When Zn4P3 (R-3m) is calculated with DFT-LDA, the formation energy from the elements is 0.11 eV per atom. When HfMoN2 (P-3m1) is calculated with DFT (PBEsol) (remark: doubtful: it includes the strain energy of another functional's geometry), the formation energy from the elements is -1.08 eV per atom. We ran r2SCAN+rVV10 on GeSn2 (I-4m2) and found that its formation energy from the elements is 0.04 eV per atom. When CuCdSb (F-43m) is calculated with PET-OMat-S (machine-learned potential), the formation energy from the elements is 0.00 eV per atom. We ran RPBE on GeSiCSn (P3m1) and found that its formation energy from the elements is 0.44 eV per atom. We ran DFT (PBE) on Dy3CoAlS7 (P63) and found that its formation energy from the elements is -1.85 eV per atom. When ordered Si0.5Ge0.5 (P63/mmc) is calculated with PBE+D2 (remark: doubtful: it includes the strain energy of another functional's geometry), the formation energy from the elements is 0.31 eV per atom. When W2S3Se (P21/m) is calculated with r2SCAN+rVV10 (remark: doubtful: it includes the strain energy of another functional's geometry), the formation energy from the elements is -0.87 eV per atom. We ran rev-vdW-DF2 on Zn4SeTe3 (P4mm) and found that its formation energy from the elements is -0.34 eV per atom. We ran r2SCAN meta-GGA on LuFe6Ge3Si3 (P-6m2) (ferromagnetic configuration) (remark: doubtful: it includes the strain energy of another functional's geometry) and found that its formation energy from the elements is -0.28 eV per atom. When CaZrO2S (P4/mmm) is calculated with DFT (PBE), the formation energy from the elements is -2.62 eV per atom. When InAuS (Cmme) is calculated with DFT-LDA, the formation energy from the elements is 0.00 eV per atom.